Computed values

Cu2CdSnSe4 (space group Aem2); DFT-HSE06; computed energy band gap 0.00 eV [measured: Cu2CdSnSe4 (tetragonal, I-42m): band gap 0.96 eV]
triclinic C22H24S4 (space group P-1); rVV10 (remark: doubtful: the cell isn't fully relaxed); hole conductivity effective mass (directional harmonic mean) 2.300 m_0
rhombohedral MgGeO3 (space group R3), -3.6% biaxial strain parallel to (0001); DFT-PBEsol (remark: doubtful); hole conductivity effective mass (directional harmonic mean) 1.841 m_0
C18H12N2S2 (space group C2); HSEsol; computed energy band gap 3.77 eV
monoclinic ZnCu2GeSTe3 (space group Cm); BLYP (remark: doubtful: it includes the strain energy of another functional's geometry); enthalpy of formation -0.16 eV per atom
monoclinic C6H4Br2O2Se (space group Pc), 1.5 GPa; HSE06+D3(BJ); average electron effective mass 1.06 m_0
monoclinic Y2Ge3Si2 (space group C2/m); PET-OMat-S (machine-learned potential); G_VRH 35.61 GPa; Young's modulus (Voigt–Reuss–Hill average) 91.38 GPa; Poisson's ratio ν_H in the Hill approximation 0.283; speed of sound (longitudinal, polycrystalline) 4.706 km/s; transverse sound velocity v_t of the polycrystalline aggregate 2.589 km/s; θ_D^el 315.6 K
monoclinic CuF3 (space group C2/m), +4.5% shear, axes [010] and [001]; SOGGA11-X; computed energy band gap 5.62 eV
cubic V6GeGa (space group Pm-3), 6 GPa; DFT-PBEsol; net spin moment 0.15 Bohr magnetons per atom
monoclinic Al6CuRu2 (space group C2/m); DFT (LDA); D(E) averaged from about 0.2 eV below to about 0.2 eV above E_F 0.209 states/eV per atom
monoclinic CoTi2Sb (space group P21/m), constrained to the Zr2CoSb lattice; DFT-r2SCAN; mean nearest-neighbour (NN) spacing 2.495 angstrom; d_avg (Ti site to first-shell neighbours) 2.552 angstrom
tetragonal NiPt2Fe (space group P4/mmm), -0.75% biaxial strain parallel to (001); r²SCAN+SOC; D(E) averaged from about 0.2 eV below to about 0.2 eV above E_F 0.601 states/eV per atom; maximum local spin moment 3.426 μ_B; maximum absolute site-resolved orbital moment m_orb 0.067 μ_B
In3B2SbAs4 (space group Imm2), -3.6% uniaxial strain along [100]; DFT-PBEsol (remark: doubtful); total energy per atom referenced to zero strain 7.573 meV/atom
monoclinic Zn4TeSSe2 (space group Cm); HSE06@PBE; computed lowest direct band-gap energy E_dir 1.767 eV
α-Zn3P2; DFT (LDA); computed energy band gap 0.18 eV [measured: band gap 1.5 eV (300 K, direct)]
tetragonal SnFeLaN (space group P4/nmm), ferromagnetic (100) planes stacked antiferromagnetically; DFT-r2SCAN; atomic volume 18.9 Å³/atom
Ti2PtNiGe2 (space group R3m); DFT-PBEsol; θ_D^el 386.1 K
rhombohedral Pd4CaO8 (space group R-3m), constrained to the BaPd4O8 lattice; DFT-r2SCAN; mean nearest-neighbour (NN) spacing 2.093 angstrom; Ca-site bond length averaged over the 6 nearest neighbours 2.617 angstrom
orthorhombic AlCoRuTa (space group Pmmm); DFT-HSE06; D(E) averaged from about 0.2 eV below to about 0.2 eV above E_F 0.303 states/eV per atom; spin polarization P close to the Fermi level 80.36 %; maximum local spin moment 1.583 μ_B
Fe3Mn2Ni5 (space group P3m1); MACE-MPA-0 (machine-learned potential); bulk modulus B 173 GPa
orthorhombic Cd2MgSSe2 (space group Cmc21); PET-OMat-S (machine-learned potential); G_VRH 16.00 GPa; Young's modulus (Voigt–Reuss–Hill average) 43.12 GPa; Poisson's ratio ν_H in the Hill approximation 0.348; speed of sound (longitudinal, polycrystalline) 3.938 km/s; transverse sound velocity v_t of the polycrystalline aggregate 1.903 km/s; θ_D^el 210.9 K
monoclinic Zr3Hf3Y4O18 (space group Cm), 7.5 GPa; DFT-HSE06; computed energy band gap 4.50 eV
NbNi4 (space group R-3m); PET-OMat-S (machine-learned potential); enthalpy of formation 0.15 eV per atom
tetragonal CmSi2 (space group I41/amd); DFT-HSE06 (remark: doubtful: it relaxed to a cell whose proportions differ from the given one's by over 8%); D(E) averaged from about 0.2 eV below to about 0.2 eV above E_F 0.351 states/eV per atom; spin polarization P close to the Fermi level -2.16 %; maximum local spin moment 6.848 μ_B
tetragonal GeTa4C4Sn (space group I-4); PET-OMat-S (machine-learned potential); bulk modulus B 126 GPa
triclinic C6H22F4N2Sn (space group P-1); r²SCAN+D3(BJ) (remark: doubtful); hole conductivity effective mass (directional harmonic mean) 6.117 m_0
trigonal Cd4Hg2S3Se3 (space group P3m1), 2 GPa; DFT-HSE06; atomic volume 26.5 Å³/atom
orthorhombic InS (space group Pnnm), +3% shear, axes [010] and [001]; mBEEF; average electron effective mass 0.41 m_0 [measured: unstrained InS (orthorhombic, Pnnm): electron mass 0.4 m_e]
hexagonal Ga2Ni4GdLa (space group P-6m2), 8 GPa; DFT-HSE06; computed energy band gap 0.00 eV
tetragonal W5Zr4Ta (space group P4/mmm); PET-MAD-S 1.6 (machine-learned potential) (remark: without LO-TO splitting); ω_max(Γ) 193 1/cm
trigonal Al4Ga4Se7S (space group P3m1), 1.5 GPa; rev-vdW-DF2; computed lowest direct band-gap energy E_dir 1.070 eV
trigonal Ni3Co3Mo4 (space group P3m1); PBEsol+DMFT; long-time d-shell moment in the paramagnet (maximum over sites) 1.144 μ_B; maximum equal-time d-shell moment 1.763 μ_B; mass enhancement factor 2.048